At the r²SCAN level, a Be_Ga-Zn_Ga pair in beta-gallium sesquioxide (remark: the host may rearrange around Be_Ga–Zn_Ga(+1)) shows an E_bind (Be_Ga⁰ + Zn_Ga⁺¹ ⇌ (Be_Ga–Zn_Ga)⁺¹, positive if bound) of 0.25 eV.